First-principles data

Within DFT (r2SCAN), orthorhombic Sc3CoAs2 (100) in Pnma (NM calculation) is found to have a γ_surf of 1.37 J m⁻². Within DFT (PBEsol), orthorhombic V9InSn2 (111) in Cmcm is found to have a γ_surf of 2.07 J m⁻².